YAgSn (P63mc)
functional: r²SCAN
density: 7.34 g/cc
formation energy ΔE$_{cp}$ relative to the most competing phases: -80 meV/atom
E$_{coh}$ per atom: 4.08 eV atom⁻¹
total density of states (TDOS) at E$_F$: 0.12 per eV per atom

RbCrUO$_6$ (P2$_1$/c)
functional: r2SCAN+U
density: 5.33 g/cc
formation energy ΔE$_{cp}$ relative to the most competing phases: -35 meV/atom

Ba$_2$Ag$_2$Se$_3$ (C2/m)
functional: r2SCAN+rVV10
density: 6.21 g/cc
formation energy ΔE$_{cp}$ relative to the most competing phases: 52 meV/atom
E$_{coh}$ per atom: 4.08 eV atom⁻¹

NbTeSe (P6$_3$mc)
functional: vdW-DF3-opt2
density: 6.99 g/cc
formation energy ΔE$_{cp}$ relative to the most competing phases: 26 meV/atom
total density of states (TDOS) at E$_F$: 1.04 per eV per atom

Ti$_4$Os$_5$Al (P4/mmm)
functional: r²SCAN
density: 13.49 g/cc
formation energy ΔE$_{cp}$ relative to the most competing phases: 2 meV/atom
E$_{coh}$ per atom: 7.05 eV atom⁻¹
total density of states (TDOS) at E$_F$: 0.24 per eV per atom

Cs$_2$Rh$_2$Sn (R$\bar{3}$m)
functional: r2SCAN+rVV10
density: 4.84 g/cc
E$_{coh}$ per atom: 3.41 eV atom⁻¹
total density of states (TDOS) at E$_F$: 0.756 per eV per atom

Ti$_2$AgC (P6$_3$/mmc)
functional: r²SCAN
density: 6.34 g/cc
formation energy ΔE$_{cp}$ relative to the most competing phases: 55 meV/atom
E$_{coh}$ per atom: 5.49 eV atom⁻¹
total density of states (TDOS) at E$_F$: 0.62 per eV per atom

MgRh$_3$O$_6$ (P2/m)
functional: r²SCAN
density: 6.54 g/cc
formation energy ΔE$_{cp}$ relative to the most competing phases: 73 meV/atom
E$_{coh}$ per atom: 4.77 eV atom⁻¹
total density of states (TDOS) at E$_F$: 0.38 per eV per atom